Calculated properties

Formula; Space group; Case; Method; Remark; Result
Sr2CaP2O8; R-3m; -; G0W0+BSE; -; "binding energy Eb of the lowest-energy direct exciton 0.707 eV; first bright exciton energy EX 8.004 eV; index of refraction at 589 nm (excitons included) 1.736"
AgMnInTe3; P1; -; DFT (r2SCAN); -; largest local spin magnetic moment μ_spin 4.461 μB
SrPtZn; P4/nmm; (100) surface, d_slab = 8.7 Å; r2SCAN+SOC; -; calculated energy band gap 0.00 eV
Ge; P42/mnm; (100) surface, slab thickness 11.2 Å, H-passivated; hybrid DFT (HSE06); -; "calculated minimum direct band gap 2.349 eV; surface energy referenced to the bulk and molecular H2 0.260 J/m2"
In2NP; P3m1; neutral P vacancy (site 1 of 2), 32-atom cell, from the pure elements; hybrid DFT (HSE06); doubtful: it includes the strain energy of another functional's geometry; formation energy E_f 1.23 eV
CaHfS3; Pnma; (100) surface, d_slab = 10.4 Å; DFT (r2SCAN); -; electron affinity 4.22 eV
ordered Hg0.6Zn0.4Te; I-4m2; -; Stillinger-Weber (force field); -; min. optical phonon freq. at Γ (imag. as negative) 29.54 cm^-1
Ti4MnRh3; P4/mmm; (110) surface, d_slab = 10.5 Å; r2SCAN+rVV10; -; electronic density of states near the Fermi level (within about 0.2 eV) 0.786 states/eV per atom
Li2FeBr4; Cmmm; Bi dopant on a Fe site, 1 of 4 replaced; DFT (r2SCAN); -; "lattice constant a 7.808 Å; unit-cell edge length b 11.16 Å; c 3.866 Å; average distance from the dopant site to its 6 nearest neighbors 2.857 Å; lattice volume change on a per-atom basis 3.507 %"
WMo2O6; P42/mnm; (100) surface, d_slab = 4.9 Å; GAM; -; electronic density of states near the Fermi level (within about 0.2 eV) 0.549 states/eV per atom
MgSn2; R32; neutral Sn-site vacancy (next to 4 Mg and 8 Sn), 24-atom supercell, Sn-rich conditions; MS-PBEl; doubtful: it includes the strain energy of another functional's geometry; formation energy E_f 0.45 eV
PdNb2S6; C2/m; -; mBEEF; -; electronic density of states near the Fermi level (within about 0.4 eV) 0.117 states/eV per atom
SrGeV2O8; C2/m; (100) surface, d_slab = 8.4 Å; hybrid DFT (HSE06); -; calculated energy band gap 2.44 eV
Y3Sn7; Cmmm; -; OFR2; -; electronic density of states near the Fermi level (within about 0.4 eV) 0.408 states/eV per atom
Pt5PdCu4; P4/mmm; (110) surface, d_slab = 7.7 Å; HISS; doubtful; electronic density of states near the Fermi level (within about 0.2 eV) 0.384 states/eV per atom
Hf3Zr2S2Se8; Cm; -; r2SCAN+D3(BJ); -; mean interlayer distance 6.150 Å
ZrNiGe; Pnma; (010) surface, d_slab = 7.7 Å; OFR2; -; electronic density of states near the Fermi level (within about 0.2 eV) 0.836 states/eV per atom
SrPtIn4; Cmcm; (110) surface, d_slab = 4.4 Å; PET-OMat-S (machine-learned potential); -; E_surf 0.63 J/m2
Ca6HfSe5S3; Fmm2; -; PET-OMAD-S (machine-learned potential); -; "G_VRH 30.40 GPa; Young's modulus (Voigt–Reuss–Hill average) 75.24 GPa; ω_max(Γ) of the simulation cell 279.1 cm^-1; mixing energy relative to Ca6HfS8 and Ca6HfSe8 in the Fm-3m structure 8.014 meV atom⁻¹; VRH Poisson's ratio 0.237; polycrystalline longitudinal sound velocity 4.702 km/s"
Ge2Si7C; R3m; -; PET-OMAD-S (machine-learned potential); -; "stiffness matrix element C44 45.44 GPa; VRH Poisson's ratio 0.270; Vickers hardness (empirical model) 7.580 GPa; polycrystalline longitudinal sound velocity 7.063 km/s; polycrystalline transverse sound velocity 3.965 km/s; θD from elastic constants 497.6 K"
NbMo3S2Se6; P-6m2; Te substituting for Se (site 3 of 3), 1 in 18; rev-vdW-DF2; doubtful: it includes the strain energy of another functional's geometry; ΔE_sub 0.85 eV
TiMo3S6Se2; Pmm2; neutral Se-site vacancy, 48 atoms/cell; HSE12; -; electronic density of states near the Fermi level (within about 0.4 eV) 0.161 states/eV per atom
HfNbS2Te2; P2/m; -; rVV10; -; atomic volume 25.3 Å3/atom
Li2O; P42/mnm; (100) surface, d_slab = 10.7 Å; r2SCAN+D4; -; VBM depth below vacuum 3.34 eV
RbTlIn2I2Cl2; P2/m; -; hybrid DFT (HSE06); -; "G_VRH 5.64 GPa; Young's modulus (Voigt–Reuss–Hill average) 14.94 GPa; ω_max(Γ) of the simulation cell 96.74 cm^-1; VRH Poisson's ratio 0.325; polycrystalline longitudinal sound velocity 2.269 km/s; polycrystalline transverse sound velocity 1.156 km/s"
Heusler TiCo2Al; Fm-3m; Cu dopant on a Ti site, 12.5% Cu doping; DFT (r2SCAN); -; "electronic density of states near the Fermi level (within about 0.4 eV) 0.432 states/eV per atom; degree of spin polarisation around EF 35.90 %; total spin magnetic moment of the cell 10.84 μB; largest local spin magnetic moment μ_spin 1.105 μB"
ordered Mg0.5Hg0.25Zn0.25Se; I-42m; -; DFT (PBEsol); -; atomic volume 25.7 Å3/atom
NbCo5; Cmmm; -; DFT (r2SCAN); -; net magnetization 1.08 μ_B/atom
LaSb; P4/mmm; (110) surface, d_slab = 14.6 Å; DFT (r2SCAN); -; E_surf 0.71 J/m2
ordered InP0.8As0.2; I-4; (100) surface, d_slab = 9.3 Å; hybrid DFT (HSE06); -; calculated energy band gap 1.54 eV
AuAsTe; C2/m; (100) surface, d_slab = 11.8 Å; hybrid DFT (HSE06); -; electronic density of states near the Fermi level (within about 0.2 eV) 0.380 states/eV per atom
WMo2Se4Te2; Cm; two-dimensional structure, thickness of 2 layers; HSE06+D3(BJ); doubtful; VBM depth below vacuum 5.77 eV